DFT results

alpha-quartz silica, substitutional S on the O site next to a vacant O site, charge -1, spin 1/2, about C1 symmetry, nucleus: O with 2 Si at 1.58 to 1.68 Å, 3.8 Å from the atom with the most spin by r²SCAN on HSE06 geometries (remark: a lower, rearranged state exists) → oxygen-17 quadrupole coupling constant (QCC) -4.95 MHz, net spin within the atom's Voronoi cell 0.068 electrons
Na_1 on clean InAs(110) by transition-state theory on r²SCAN+rVV10 (remark: this method missed its lab check on barriers; a lower route may have been missed; the prefactor is assumed, and may be tenfold off) → surface-diffusion hop rate per path, lowest-barrier direction, 25 °C 1.3e+07 s⁻¹, surface-diffusion hop rate per path, lowest-barrier direction, 100 °C 1.6e+08 s⁻¹, surface-diffusion hop rate per path, lowest-barrier direction, 250 °C 2.7e+09 s⁻¹, surface-diffusion hop rate per path, lowest-barrier direction, 400 °C 1.3e+10 s⁻¹
Nb2N in P-31m, Rh migration by the vacancy mechanism, on Nb's site, paired with a vacancy of Nb by RPBE on r²SCAN geometries (remark: the same calculation in r2SCAN missed its lab check) → extrinsic diffusion activation energy (fixed vacancy concentration) 2.38 eV
InGaZnO$_{4}$ (R3m) containing 1.4×10²¹ cm⁻³ of P_In defects (11.1% of In sites), crystal with Ga and Zn in separate layers, periodic array of neutral dopants, at the undoped r2SCAN lattice, lowest competing form, site symmetry 1 by DFT-r2SCAN (remark: not checked against measurements) → energy relative to the preferred form with site symmetry m 0.01 eV, mean bond distance between the phosphorus atom and its first neighbours 2.229 angstrom, shortest P nearest-neighbor distance 1.688 angstrom, length of the longest bond between phosphorus and its nearest neighbours 2.828 angstrom, P offset from the regular lattice position 0.47 angstrom